Simulation summary

DFT-r2SCAN predicts that a neutral vacant strontium site in Sr15SiO16 (R3m, No. 160) (Sr-rich) has a formation energy of 0.62 eV.
DFT-r2SCAN gives Ti9Ru15Ge8 (Amm2, No. 38) a magnetic moment of 0.00 μB/atom.
r2SCAN+rVV10 gives RbCoSe2 (C2/c, No. 15) a largest atomic moment of 2.15 μB, a magnetisation of 0.00 T and a lead of parallel spins over the best other order of -90 meV per magnetic atom.
DFT-HSE06 gives Mg3WO6 (R-3, No. 148) a calculated least direct gap of 4.99 eV, a density of 5.38 g/cm³ and an energy above competing phases of 25 meV/atom.
DFT-r2SCAN predicts that the (112) Cu4AgAu3 surface (I4/mmm, No. 139) has a surface energy of 1.30 J/m2.
DFT-HSE06 predicts that Cs3Li2GeAs3 (C2/m, No. 12) has a calculated least direct gap of 1.50 eV and a calculated band gap with spin-orbit coupling of 1.41 eV.
DFT-r2SCAN gives Nb16Sn5C12 (P-6m2, No. 187) a density of 8.06 g/cm³, an energy above competing phases of 38 meV/atom, a cohesive energy of 6.93 eV/atom and a states at Fermi level of 0.40 per eV per atom.
DFT (LDA) predicts that LuWN3 (C2/c, No. 15) has a formation energy of -1.23 eV/atom.